[r2SCAN] orthorhombic Au5Pd6Ca (space group Immm): resistivity–mean free path product along the worst axis = 20.1 ×10⁻¹⁶ Ω m²
[r2SCAN] monoclinic PdCu2Te2Se (space group C2/m): heat of formation = -0.2 eV per atom
[r2SCAN+U+rVV10] monoclinic Sn3MnBr6Cl2 (space group C2/m): average net Bader charge per Mn atom = 1.36 e, average net Bader charge per Sn atom = 1.26 e, average net Bader charge per Br atom = -0.63 e, average net Bader charge per Cl atom = -0.69 e
[r2SCAN] tetragonal Al12NbZr3 (space group P4mm): Vzz(Nb) = -5.24 ×10²¹ V/m², quadrupole asymmetry parameter for niobium = 0.00, Nb quadrupolar coupling magnitude = 40.5 MHz, highest ν_NQR(Nb) = 6.75 MHz
[r2SCAN] monoclinic Sn3Cu2Ca3 (space group C2/m): Ca 3d projected DOS at the Fermi level (states/eV per Ca atom) = 0.28, Cu 3d projected DOS at the Fermi level (states/eV per Cu atom) = 0.067, Sn 5s projected DOS at the Fermi level (states/eV per Sn atom) = 0.027, Sn 5p projected DOS at the Fermi level (states/eV per Sn atom) = 0.35
[r2SCAN] Y2BeAlBO7 (space group P21): Vzz(Be) = -0.30 ×10²¹ V/m², quadrupole asymmetry parameter for beryllium = 0.15, Be quadrupolar coupling magnitude = 0.381 MHz, highest ν_NQR(Be) = 0.191 MHz, Vzz(Al) = 1.03 ×10²¹ V/m², quadrupole asymmetry parameter for aluminum = 0.56
[r2SCAN] monoclinic PtLa2Na2O6 (space group C2): average net Bader charge per Na atom = 0.87 e, average net Bader charge per La atom = 2.11 e, average net Bader charge per Pt atom = 1.46 e, average net Bader charge per O atom = -1.24 e
[r2SCAN] tetragonal SnPt4Mg3 (space group I4/mmm): Pt 5d projected DOS at the Fermi level (states/eV per Pt atom) = 0.21, Sn 5s projected DOS at the Fermi level (states/eV per Sn atom) = 0.052, Sn 5p projected DOS at the Fermi level (states/eV per Sn atom) = 0.43